Computed values

| Crystal | Symmetry | Case | Method | Remark | Result |
|---|---|---|---|---|---|
| AcTlI | - | neutral Tl-on-I antisite defect in a sheet, 24-atom supercell, referenced to the pure elements | r²SCAN+rVV10 | doubtful: it includes the strain energy of another functional's geometry | formation energy 4.30 eV |
| TiCo2Al3 (110) surface | P4/mmm, #123 | 7.9 Å slab | DFT-PBEsol | - | magnetic moment 0.14 μB per atom |
| Nb5W4Mo (110) surface | P4/mmm, #123 | 9.1 Å slab | DFT-r2SCAN | - | work function 4.62 eV |
| TiMoC2 (10-10) surface | R-3m, #166 | 5.3 Å slab | DFT-PBEsol | - | density of states within about 0.2 eV of the Fermi level 0.547 states/eV per atom |
| TiNb15 | Pm-3m, #221 | neutral Nb-site vacancy (site 3 of 4), 32-atom simulation cell, Ti-rich chemical potentials | OFR2 | doubtful: it includes the strain energy of another functional's geometry | formation energy 2.67 eV |
| Ga3AlPAs3 | Pc, #7 | neutral As-site vacancy (next to 2 Al and 2 Ga), 32-atom supercell, referenced to the pure elements | DFT (LDA) | doubtful: it includes the strain energy of another functional's geometry | formation energy 2.49 eV |
| LaMnSbO6 (11-20) surface | P312, #149 | 10.2 Å slab | vdW-DF-cx | - | electron affinity 4.86 eV |
| GaGe2Sb | I-42d, #122 | - | r²SCAN+SOC | doubtful: it includes the strain energy of another functional's geometry | formation energy -0.01 eV per atom |
| Pd3C | P6322, #182 | - | DFT (LDA) | doubtful: it includes the strain energy of another functional's geometry | formation energy 0.19 eV per atom |
| TiVRhGa | F-43m, #216 | - | MACE-MPA-0 (machine-learned potential) | - | longitudinal speed of sound in a polycrystal 6.216 km/s; transverse speed of sound in a polycrystal 3.401 km/s; elastic Debye temperature 465.8 K |
| Fr4Mg2Se3S | Cm, #8 | - | DFT-PBEsol | - | electron effective mass 0.21 electron masses |
| Cs2Lu2Bi2S | I4/mmm, #139 | neutral Lu-site vacancy, 35-atom supercell, referenced to the pure elements | DFT-PBEsol | - | formation energy 2.90 eV |
| Fe3Ni4 | Immm | - | EAM (force field) | - | lowest optical phonon at the zone centre (negative if imaginary) 117.2 cm⁻¹ |
| Ti2Mo2S7Te | P3m1, #156 | - | r²SCAN+D3(BJ) | - | lattice constant a 3.254 Å; lattice constant c 25.14 Å |
| TiMoB4 | P6/mmm, #191 | O-for-B substitution, 1 out of 16 | r²SCAN+rVV10 | - | density of states within about 0.4 eV of the Fermi level 0.295 states/eV per atom |
| ScIn3Ga4N8 | Pm | C substituting for N (site 8 of 8), 1 in 16 | SevenNet-l3i5 (machine-learned potential) | - | substitution energy 2.34 eV |
| MnTiVSe4 | P1, #1 | Cd-for-Ti substitution, 1 out of 4 | DFT-r2SCAN | - | substitution energy 2.96 eV |
| Pb3SSeTe | C2/m | F substituting for S, 1 in 6 | DFT-PBEsol | doubtful | substitution energy -1.65 eV |
| HgTeCl | P-1, #2 | atomically thin sheet, 1L nanosheet | mBEEF | doubtful: it includes the strain energy of another functional's geometry | formation energy -0.43 eV per atom |
| TiNi6Ge | P4/mmm | neutral Ni vacancy (next to 4 Ge and 8 Ni), 32-atom cell | MS-B86bl | - | density of states within about 0.4 eV of the Fermi level 0.582 states/eV per atom |
| AgSnCl3 (0001) surface | R-3, #148 | 12.0 Å slab | HSE12s | - | electron affinity 3.41 eV |
| In2Au4BiSb | Amm2, #38 | - | PET-OMAD-S (machine-learned potential) | - | formation energy -0.12 eV per atom |
| LaIrGeN | P4/nmm, #129 | - | SevenNet-l3i5 (machine-learned potential) | without LO-TO splitting | highest zone-center phonon 556 cm⁻¹ |
| AuIn2SnBi | P3m1, #156 | - | DFT-PBEsol | - | formation energy -0.05 eV per atom |
| HfZr3Al2C2 | P3m1, #156 | F-for-C substitution (next to 6 Zr), 1 out of 8 | DFT-HSE06 | doubtful: it includes the strain energy of another functional's geometry | substitution energy -1.00 eV |
| K4FeOsRu2O12 | R3m | - | PET-OMat-S (machine-learned potential) | - | transverse speed of sound in a polycrystal 3.836 km/s; elastic Debye temperature 551.0 K |
| NiGaO3 | - | (001)-oriented film, ~9 Å thick ({0001} of the parent hexagonal lattice), outermost Ga replaced by Sc | DFT-PBEsol | - | computed band gap 0.18 eV |
| Hf2VS6 | R-3 | sheet, 2 layers | r²SCAN+rVV10 | - | density of states within about 0.2 eV of the Fermi level 0.336 states/eV per atom; spin polarisation near the Fermi level 98.21 %; largest spin moment on one atom 1.177 μB |
| W4Mo3 (001) surface | C2/m, #12 | 5.2 Å slab | MACE-MPA-0 (machine-learned potential) | - | surface energy 3.72 J/m² |
| Cu4MnSe4 | I-42m, #121 | - | TM | - | density of states within about 0.4 eV of the Fermi level 0.474 states/eV per atom; spin polarisation near the Fermi level 49.60 %; largest spin moment on one atom 3.537 μB |
| YBiCl6 | C2 | S substituting for Cl (site 2 of 3), 1 in 24 | rVV10 | - | net spin moment of the cell 1 μB; largest spin moment on one atom 0.706 μB |
| MnRuFeAl | R3m, #160 | neutral Mn-on-Al antisite defect, 32-atom supercell, referenced to the pure elements | DFT-HSE06 | doubtful: it includes the strain energy of another functional's geometry | formation energy 1.53 eV |